With HSE, we obtain for SnCd₅Li₆Sb₄ [P1] a calculated minimum direct energy gap of 0.91 eV. Calculations on Ta₂O₃F₃ [R-3m] (wavelength: 633, thickness: 10) with r²SCAN yield a reflectivity difference ΔR between polarisations at λ = 633 nm of 68 points. Calculations on Ga₈Te₇Se₅ [P1] with r2SCAN, static, by perturbation theory yield a powder-averaged static SHG coefficient of 70.37 pm/V and a largest static nonlinear optical coefficient d for parallel polarisations of 133.81 pm/V. Calculations on IrRuBiTeSe₂ [Pc] with optB86b-vdW yield a density of 10.53 g/cm³ and a ΔE vs. competing phases of 50 meV per atom. Calculations on Mo₂NbC₂ [R-3m] with r²SCAN yield a bulk modulus B of 290 GPa. Calculations on CdCsSb [P4/nmm] with HSE yield a calculated energy gap of 0.0 eV. With r²SCAN, we obtain for Zn3HfTaN5 [P21] a magnetization M of 0.0 μB per atom. Calculations on alpha-molybdenum diboride [P6/mmm] with r2SCAN, from the Fermi surface yield an average plasma frequency ωp of 8.46 eV. With r2SCAN+rVV10, we obtain for a Nb₅Ti(0001) slab [P-3m1] an E_vac − EF of 3.7 eV. With r²SCAN, we obtain for ThZr6Ni7In3PbBi3 [R3] an atomic volume of 20 Å³ per atom. Calculations on a Sc₂GeS₅(010) slab [P-1] with r²SCAN yield a surface formation energy of 0.4 J/m^2. Calculations on Al₂AuRbTe₄ [P1] with r²SCAN yield a r2SCAN Boltzmann-transport lattice thermal conductivity κl along the best-conducting direction at 300 K of 0.32 W/mK.